Na2InGaSe4 (I-4) / r²SCAN / lowest optical phonon at the zone centre (negative if imaginary): 54.52 cm⁻¹ / mean electronic relative permittivity: 4.899 / long-wavelength refractive index (mean over directions): 2.213 / birefringence (extraordinary less ordinary index): 0.027
orthorhombic O3Sr2Zn (Pnma) / MACE-MPA-0+D3(BJ) (machine-learned potential) / lowest optical phonon at the zone centre (negative if imaginary): 54.86 cm⁻¹
trigonal Al2In4N5P (P3m1) / PET-MAD-S 1.6 (machine-learned potential) / lowest optical phonon at the zone centre (negative if imaginary): 45.27 cm⁻¹
rhombohedral GeSe (R-3m), +2.4% shear strain between [1-100] and [11-20] / r2SCAN+rVV10 / lowest optical phonon at the zone centre (negative if imaginary): 67.55 cm⁻¹
trigonal Ge2PtS2Te (P3m1) / PET-OMAD-S (machine-learned potential) / lowest optical phonon at the zone centre (negative if imaginary): 38.00 cm⁻¹
rhombohedral As3ScTe6 (R3m) / rVV10 / lowest optical phonon at the zone centre (negative if imaginary): 12.92 cm⁻¹
scheelite-type HfO4Si (I4_1/a), -1.2% biaxial strain in the (110) plane / PBEsol / lowest optical phonon at the zone centre (negative if imaginary): 149.6 cm⁻¹ / mean electronic relative permittivity: 4.366 / long-wavelength refractive index (mean over directions): 2.090 [observed: unstrained HfO4Si (phase not stated): electronic permittivity = 3.8]
rhombohedral ordered Cs1.5Li1.5P (R-3m) / PBEsol / lowest optical phonon at the zone centre (negative if imaginary): 36.23 cm⁻¹ / mean electronic relative permittivity: 6.055 / long-wavelength refractive index (mean over directions): 2.461